With r2SCAN, we obtain for the Mg_Ni defect (site 2 of 2) in BaNi4O8 (barium nickel oxide) (space group R-3m, no. 166) (1 in 8) an electronic DOS in a window of about ±0.4 eV centered on the Fermi energy of 0.284 states/eV per atom, a near-EF spin polarization of 30.71 % and a net spin magnetization integrated over the cell of 1.995 μB.
With HSE06, we obtain for the (100) surface of Ba3Sr2Ca (space group Cmmm) (6.6 Å film) (remark: doubtful: it includes the strain energy of another functional's geometry) a surface energy γ of 0.30 J/m^2.
Calculations on the Sn_Y defect in yttrium disilicate (space group P21/m, no. 11) (1 in 8) with DSH (remark: doubtful) yield a calculated largest energy gap near the Fermi level of 3.048 eV.
With PBEsol, we obtain for Ga substituting for Ge (3-fold site) in LaPtGe2 (space group P21/m) (1 in 16) a substitution energy of 0.13 eV.
With r2SCAN, we obtain for Mg3CdTe4 (space group Pm-3m) an E_form of -0.83 eV/atom.
With r²SCAN+SOC, we obtain for the (11-20) surface of BaMgCu2 (space group R-3m) (6.8 Å film) an electron work function of 2.90 eV.
With rev-vdW-DF2, we obtain for CaIn3 intermetallic (space group P63/mmc, no. 194) an electronic DOS in a window of about ±0.4 eV centered on the Fermi energy of 0.517 states/eV per atom.
Calculations on Cu substituting for Si (site 1 of 2) in SiO2 (space group C2/c) (1 in 12) with r2SCAN yield a substitution energy of 10.80 eV.